Computed values

According to PET-OMAD-S (machine-learned potential), W2SeO5 (I4/mmm) has a θD from elastic constants of 492.1 K.

According to hybrid DFT (HSE06), the calcium cadmium copper arsenide Ca3Cd2Cu2As4 (P-3m1, #164) (on the lattice of Ca3Mg2Cu2As4) has a calculated lowest direct bandgap of 0.981 eV.

According to DFT (r2SCAN), FrAsN2 (Fd-3m, #227) has a heat of formation of 0.29 eV/atom.

According to DFT (PBEsol), hexagonal lithium zinc antimonide (P6_3mc, #186) has a cell volume per atom of 19.8 A^3/atom.